Calculated properties

[r²SCAN+rVV10] Ga-substituted Pbca ZrO2 (antipolar orthorhombic), Ga/(all cations) = 6.25%, compensating O vacancy site fraction = 1.56%, epitaxial constraint: polar phase (111), biaxial strain -2%, orientation of lowest energy for this phase, 1 SQS, Zr30Ga2O63: ECN of Ga = 5.6, average length of bonds to Ga = 2.015 Å, ECN of Zr = 6.7, average length of bonds to Zr = 2.132 Å, ECN of O = 3.4, average length of bonds to O = 2.122 Å
[LAK on r²SCAN geometries] amorphous Ga-Zn oxide (Ga:Zn = 5:1), Zn atom (bonded to 4 O at 1.90 to 2.01 Å), defect-free, quenched sample 3 (remark: such values missed their lab check; a learned potential made the glass): C_Q(⁶⁷Zn) = 24.2 MHz
[r²SCAN + one-dimensional multiphonon theory with HSE06 coupling] InGaZnO4 [P2/m], lithium–nitrogen defect pair (LiZn–NO), cation-ordered model, O sublattice site surrounded by 2 Ga + 2 Zn at 2.03 Å on average, spin moment 2 μB at charge +2 and 1 μB at charge +1, higher-energy local minimum at charge +2 (remark: one charge is never the lowest (negative U); one charge would lose its carrier to a band; from an extrapolated curve; depends on where the coupling is taken; such values missed their lab check badly, and real capture can be far faster): electron trapping cross-section at 300 K, direct multiphonon mechanism, trap charge +2 before capture = 1.9e-14 cm²
[r²SCAN+rVV10] OH-covered monoclinic HfO2(-111) (2.3 terminal OH nm⁻², 2.3 bridging OH nm⁻²), band of the bend of CH bonded to two C and Ru (mixed with the C-C stretch of CH bonded to two C and Ru; the 3rd highest in wavenumber of 4 such; 3 modes per cell) at the reacting site after the step O-H* + Ru(EtCp)(dmpd) → O-Ru(EtCp)* + Hdmpd (dmpd = 2,4-dimethylpentadienyl), 1.3 nm² supercell (remark: such values missed their lab check in r2SCAN+rVV10; the product may have lower forms): intensity-weighted mean harmonic frequency = 1032 cm⁻¹
[r²SCAN+rVV10] clean 2×1-reconstructed Si(001) surface, band of the antisymmetric Ge-H stretch of GeH3 bonded to Si (one mode per cell) at the reacting site after the step GeH4(g) → GeH3* + H* (at the two atoms of one dimer (bare Si and bare Sn)), 2.4 nm² supercell (remark: not checked against measurements; the product may have lower forms): I_IR per cell (E ⊥ surface) = 0.1 km/mol
[r2SCAN] α-quartz GeO2, vacancy–hydrogen defect pair (v_O–H_i), charge state -1 (remark: such values missed their lab check): initial-state O 1s core-level binding-energy shift relative to the perfect crystal, averaged over 2 atoms 3.4 Å from the defect center = -0.79 eV, initial-state O 1s core-level binding-energy shift relative to the perfect crystal, averaged over 2 atoms 3.8 Å from the defect center = -1.13 eV, initial-state O 1s core-level binding-energy shift relative to the perfect crystal, averaged over 2 atoms 4.2 Å from the defect center = -0.73 eV, initial-state O 1s core-level binding-energy shift relative to the perfect crystal, averaged over 2 atoms 4.5 Å from the defect center = -0.88 eV
[r2SCAN] amorphous Ga-Zn oxide (Ga:Zn = 1:1), O atom (of a hydroxyl; neighbours Ga at 1.93 Å (which has 5 O), Zn at 1.98 Å (4 O), Zn at 2.31 Å (5 O); H at 0.972 Å; 0.97 Å from the defect) at interstitial H (charge -1; as a hydroxyl; nearest metals Zn at 2.4 Å, Ga at 2.4 Å, Zn at 2.4 Å, Zn at 2.6 Å and Ga at 3.2 Å) (remark: such values missed their lab check; a learned potential made the glass; metals trap two of the electrons; includes a lasting rearrangement of the glass): ¹⁷O C_Q = -6.55 MHz, asymmetry parameter of the nuclear quadrupole interaction = 0.30
[HSE06] wurtzite AlN [P63mc], Ca on Al's site next to Li on Al's site, in its lowest form at each charge (remark: its two charges lie on unlike sites or axes; not checked against measurements): charge-state transition level (−2/0) referenced to the VBM = 1.67 eV, linear pressure coefficient of ε(0/-2) − E_VBM = 4 meV/GPa, pressure coefficient of the energy separation from the (0/-2) level up to the CBM = 39 meV/GPa
[rev-vdW-DF2] the reaction AlCl3* → AlCl2* + Cl* on Al-terminated γ-TiAl(110) precovered with 17.5 F per nm², 1.37 nm² cell (remark: the layer has a lower arrangement that the search missed; the saddle has no imaginary mode on a rigid slab; the surface itself rearranges; the layer rearranges into a lower form than its reference; the search may have missed a lower arrangement of the layer; may include a further rebuilding of the surface): d_TS(Al-Cl), breaking bond = 2.46 Å, Bader charge on the adsorbate in the transition state (net) = 0.09 e, change in forward activation energy on including zero-point energy = -0.01 eV
[r²SCAN-D4//ωB97X-D3(BJ)] intermediate species in the vapor-phase oxidative addition Pt(CH3)2 + SiHCl3 → PtH(SiCl3)(CH3)2, spin singlet, original and newly formed bonds coexisting (remark: not checked against measurements): enthalpy change from the free reactants at 298 K = -112.4 kJ/mol
[r²SCAN+rVV10//rev-vdW-DF2] elementary step SiH2Cl2* → SiH2Cl* + Cl* on the Si termination of Mo3Si(110) at 7.4 nm⁻² Br precoverage, 1.35 nm² surface supercell (remark: the same calculation in rev-vdW-DF2 missed its lab check on clean surfaces' barriers): E_a from the adsorbed reactant = 2.36 eV, activation barrier for the back reaction starting from separately adsorbed products = 1.11 eV, transition-state energy relative to the gas-phase reactant = 2.02 eV
[PBEsol] ZrO2 in the polar orthorhombic Pca2_1 phase, (101) film, biaxial strain ε = +3%, uniform switching, oxygen passing through the cation planes via the Pbcm structure (remark: not checked against measurements): energy barrier for polarization reversal = 179.2 meV per formula unit, c-axis spontaneous polarization, half the polarization change on switching = 74.2 μC/cm2
[PBEsol] wurtzite GaN [P6_3mc], cobalt substituting for gallium (CoGa), charge state +2 (remark: from a small supercell, whose images affect the defect strongly): Co self-force constant along the softest principal axis = 22.9 eV/Å², middle eigenvalue of the on-site force-constant matrix of Co = 23.2 eV/Å², on-site force constant of Co along the stiffest direction = 23.2 eV/Å²
[LAK on r²SCAN geometries] amorphous In-Ga-Zn oxide (In:Ga:Zn = 2:1:2), O atom (of a hydroxyl; neighbours Zn at 1.98 Å (which has 4 O), In at 2.31 Å (5 O), In at 2.49 Å (5 O); H at 0.978 Å; 0.98 Å from the defect) at interstitial H (charge -1; as a hydroxyl; nearest metals Zn at 2.4 Å, In at 2.5 Å, Zn at 2.7 Å, In at 2.9 Å and In at 3.0 Å) (remark: such values missed their lab check; a learned potential made the glass; it may ionize in a larger cell; metals trap two of the electrons, and in HSE06 such forms are almost never as stable as charge +1): ¹⁷O C_Q = -5.54 MHz, asymmetry parameter of the nuclear quadrupole interaction = 0.18
[HSE06] O vacancy with Mg in place of Hf beside it near the interface of monoclinic HfO2(001) on amorphous SiO2, 0.7 Å from interface 1, on the monoclinic HfO2 side (remark: one site in one model; a hybrid's energy for a metal is a doubtful reference; not checked against measurements): passivation reaction energy (negative if exothermic) exchanging atoms with hcp Mg and hcp Hf (Fermi level at mid-gap of monoclinic HfO2) = 2.34 eV
[HSE06] N on O's site near the interface of amorphous SiO2 on amorphous InGaZnO4, 3.0 Å into the amorphous InGaZnO4 from interface 1, at a site bonded to 1 Ga + 1 In + 2 Zn (remark: one site in one model; one charge is only metastable; the glass itself may hold the carrier; includes a wider rearrangement of the stack; not converged with the cell's size; an unsure charge correction; this method missed its lab check): thermodynamic charge-state transition energy (+5/+4) measured from the valence band top of amorphous InGaZnO4 = 3.23 eV, (+5/+4) charge transition level below the CBM of amorphous InGaZnO4 = -0.61 eV, thermodynamic charge-state transition energy (+5/+4) measured from the valence band top of amorphous SiO2 = 3.60 eV, (+5/+4) charge transition level below the CBM of amorphous SiO2 = 3.87 eV